DFT results

With r2SCAN, we obtain for FeAlGe2 [P-3m1] a mass density of 5.37 g/cc, a formation energy with respect to competing phases of 65 meV atom⁻¹, an atomization energy per atom of 4.06 eV atom⁻¹ and a total density of states (TDOS) at EF of 0.24 per eV per atom.